LDA predicts that rock-salt zinc monoxide (space group Fm-3m) has a Debye temperature derived from elastic moduli of 512.9 K. As measured, ZnO (zincite, P63mc) has a Debye temperature of 410 K (polycrystal, 298 K, from elastic constants, 99% dense).
GFN1-xTB (tight binding) predicts that CuAu-ordered Ga2PAs (space group P-4m2) (remark: without LO-TO splitting) has a top zone-centre optical mode of 297 cm⁻¹.